First-principles data

* Co1 Ge1 Sm1 (P4/nmm): r2SCAN (remark: doubtful: it includes the strain energy of another functional's geometry) energy of formation -0.50 eV per atom